With DFT-r2SCAN, we obtain for orthorhombic Ag<sub>3</sub>Mg<sub>2</sub>Sr in Cmmm a theoretical density of 5.56 g/cc and a DOS at the Fermi level of 0.464 per eV per atom.

Calculations on BaP8 in P-1 with DFT-r2SCAN yield a theoretical density of 3.16 g/cc, a decomposition energy (negative if stable) of 3 meV per atom and a crystal binding energy relative to isolated atoms of 3.64 eV/atom.

With DFT-r2SCAN, we obtain for orthorhombic GaDy<sub>3</sub>S<sub>6</sub> in Cmc2<sub>1</sub> a theoretical density of 5.47 g/cc and a decomposition energy (negative if stable) of -8 meV per atom. Experimentally, it has a density of 5.58 g/cm³ (orthorhombic, X-ray density).

Calculations on MoB3 in R-3m with DFT-r2SCAN yield a theoretical density of 5.81 g/cc, a decomposition energy (negative if stable) of 2 meV per atom and a DOS at the Fermi level of 0.11 per eV per atom.

With DFT-PBEsol, we obtain for cubic SnMgY<sub>2</sub> in Fm-3m a theoretical density of 5.28 g/cc and a DOS at the Fermi level of 0.71 per eV per atom.

With DFT-r2SCAN, we obtain for orthorhombic In<sub>2</sub>Ca<sub>2</sub>SrGe in Cmcm a theoretical density of 4.28 g/cc, a decomposition energy (negative if stable) of 60 meV per atom, a crystal binding energy relative to isolated atoms of 3.05 eV/atom and a DOS at the Fermi level of 0.36 per eV per atom.

Calculations on orthorhombic CaTe<sub>3</sub> in Cmcm with r2SCAN+rVV10 yield a theoretical density of 5.61 g/cc, a crystal binding energy relative to isolated atoms of 3.23 eV/atom and a DOS at the Fermi level of 0.667 per eV per atom.

With DFT-r2SCAN, we obtain for rhombohedral AuCuPt<sub>2</sub> in R-3m a theoretical density of 18.00 g/cc, a decomposition energy (negative if stable) of 33 meV per atom, a crystal binding energy relative to isolated atoms of 4.75 eV/atom and a DOS at the Fermi level of 0.43 per eV per atom.

Calculations on cubic Hg<sub>3</sub>Te<sub>2</sub>Cl<sub>2</sub> in I2<sub>1</sub>3 with r2SCAN+rVV10 yield a theoretical density of 7.63 g/cc, a decomposition energy (negative if stable) of -59 meV per atom and a crystal binding energy relative to isolated atoms of 1.96 eV/atom. When it is measured, the density is 7.12 g/cm³ (powder).

Calculations on tetragonal Al<sub>2</sub>Li in I4/mmm with DFT-PBEsol yield a theoretical density of 2.05 g/cc and a DOS at the Fermi level of 0.32 per eV per atom.

Calculations on trigonal In<sub>2</sub>O in P-3m1 with HSE06+D3 yield a theoretical density of 7.46 g/cc and a decomposition energy (negative if stable) of 351 meV per atom. When In2O (phase not stated) is measured, the density is 6.99 g/cm³.

Calculations on ZrAlSb in Pnma with DFT-PBEsol yield a theoretical density of 6.43 g/cc and a DOS at the Fermi level of 0.19 per eV per atom.